Simulation summary

BaSrMgHgN [Pmmm, orthorhombic] by r2SCAN -> E_f -0.5 eV/atom
SrPtSb2 [Cmcm, orthorhombic] by BEEF-vdW (remark: doubtful: it includes the strain energy of another functional's geometry) -> E_f -0.7 eV/atom
MgCd2Ga [Cmcm, orthorhombic] by HSE06 (remark: doubtful: it includes the strain energy of another functional's geometry) -> E_f 0.0 eV/atom
NaCdAs [F-43m, cubic] by PET-OMAD-S (machine-learned potential) -> E_f -0.3 eV/atom
Ta4Nb2C5 [C2/m, monoclinic] by HSE06 (remark: doubtful: it includes the strain energy of another functional's geometry) -> E_f -0.8 eV/atom
Cs3K3As2 [R-3m] by r2SCAN -> E_f -0.3 eV/atom
Hf4Te5S3 [Cm] by TM (remark: doubtful: it includes the strain energy of another functional's geometry) -> E_f -1.1 eV/atom
SrCa2Pd2 [P4/mbm, tetragonal] by MACE-MPA-0 (machine-learned potential) -> E_f -0.6 eV/atom
Sc2Zr2Fe2SiGe3 [Cm, monoclinic] by r2SCAN+rVV10 -> E_f -0.7 eV/atom
Ba2IrZn6 [P-3m1] by LDA+SOC -> E_f -0.1 eV/atom
YNi2Ga [R-3m, rhombohedral] by AM05 (remark: doubtful: it includes the strain energy of another functional's geometry) -> E_f -0.5 eV/atom
HfSTe [P2/m, monoclinic] by HSE06+D3(BJ) (remark: doubtful: it includes the strain energy of another functional's geometry) -> E_f -1.4 eV/atom
ScNi2B2C (scandium nickel borocarbide) [I4/mmm, tetragonal] by HSE06 (remark: doubtful: it includes the strain energy of another functional's geometry) -> E_f -0.5 eV/atom
ZrSnS2Se2 [Cm], sheet, 1 layer by rev-vdW-DF2 -> E_f -0.8 eV/atom
InGaB4As6 [Cm] by r2SCAN -> E_f 0.0 eV/atom
Ba8CuGa2 [C2/m] by PBEsol -> E_f -0.1 eV/atom
ScFeRuCP [Cmc2_1, orthorhombic] by vdW-DF2 (remark: doubtful: it includes the strain energy of another functional's geometry) -> E_f -0.5 eV/atom
Cu3Sc2AlSiSe8 [P-4, tetragonal] by r2SCAN -> E_f -0.9 eV/atom
Na3Tl2Br5 [C2/m, monoclinic] by PET-MAD-S 1.6 (machine-learned potential) -> E_f -1.5 eV/atom
Sr2InGaO5 [Ima2] by PBEsol -> E_f -2.3 eV/atom
Hf3RhCu2 [P4/mmm, tetragonal] by r2SCAN -> E_f -0.4 eV/atom
Ni2AgCuAl6 [P3m1, trigonal] by HSE06 (remark: doubtful: it includes the strain energy of another functional's geometry) -> E_f -0.4 eV/atom
Ga5N3As2 [C2, monoclinic] by vdW-DF-cx (remark: doubtful: it includes the strain energy of another functional's geometry) -> E_f -0.4 eV/atom
Ni10Sn3 [P6_3/m, hexagonal] by PBEsol -> E_f -0.2 eV/atom
Mg2Hg2ZnCd3S8 [Pm, monoclinic] by PBEsol (remark: doubtful: it relaxed to a cell whose proportions differ from the given one's by over 8%) -> E_f -0.7 eV/atom
MnAuCuAl [F-43m, cubic] by MACE-MPA-0 (machine-learned potential) -> E_f -0.2 eV/atom
ordered YAs0.2Sb0.8 [I4/mmm, tetragonal] by r2SCAN+rVV10 -> E_f -1.5 eV/atom
YLuN2 [P-3m1] by r2SCAN -> E_f -2.1 eV/atom
ScPtAgZn [F-43m, cubic] by PBEsol -> E_f -0.6 eV/atom
Zr5BN4 [I4/m] by PET-MAD-S 1.6 (machine-learned potential) -> E_f -1.8 eV/atom
TiCu2Ag2Al [Amm2, orthorhombic] by PET-MAD-S 1.6 (machine-learned potential) -> E_f -0.1 eV/atom
Zr3CP [Cmcm, orthorhombic] by PBEsol -> E_f -1.2 eV/atom